When Al<sub>2</sub>GaLaPt (I4mm) is calculated with DFT (PBEsol), the mean atomic volume is 20 Å^3/atom.